Simulation summary

thortveitite-type Ca2As2O7 (space group C2/m) by r2SCAN, averaged at 300 K => average hole effective mass 3.35 m0
Ho2CrO6 (space group #142) by HSE06 hybrid DFT (remark: 4f levels left out) => calculated energy band gap 2.73 eV
NaCu4As2 (space group #166) by r2SCAN meta-GGA => square root of the Fermi-surface average of v_F² 6.26 10⁵ m/s, ωp,mid/ωp,min 7.4
AgMgF5 (space group #15) by r2SCAN meta-GGA => energy above the convex hull of competing phases 112 meV/atom, atomisation energy per atom 3.48 eV/atom